Calculated properties

HSE06-D3(BJ)//r2SCAN+rVV10 gives the reaction O-[C3H9Si]* + HfCpCl3 → O-Hf(C5H5)Cl2* + [C3H9Si]Cl (HfCpCl3 = trichloro(cyclopentadienyl)hafnium) at a full inhibitor layer of (dimethylamino)trimethylsilane (bound by SiMe3(NMe2) + H* → SiC3H9* + C2H7N; 2.5 per nm²) on amorphous HfO2 with 6.7 OH per nm² (1.19 nm² cell) (remark: not checked against measurements; from a constrained structure, not a true saddle; one patch of a glass that a learned potential made; the products lie above the transition state) a ΔE‡ relative to the separated reactants of -0.25 eV.

rev-vdW-DF2//r2SCAN+rVV10 gives the reaction Hf(NMe2)4 → Hf(NMe2)3* + NMe2* (Hf(NMe2)4 = tetrakis(dimethylamido)hafnium) at a full inhibitor layer of methoxytrimethylsilane (bound by SiMe3(OMe) → SiC4H11O* + ½ H2; 2.5 per nm²), less one molecule per cell, on bare Ru(0001) (1.57 nm² cell) (remark: not checked against measurements; from a constrained structure, not a true saddle) a ΔE‡ relative to the separated reactants of -0.59 eV, an activation energy from the adsorbed state of 0.34 eV and a ΔE‡ shift of the TS level by the inhibitor (inhibited − uninhibited, best site on each) of 1.97 eV.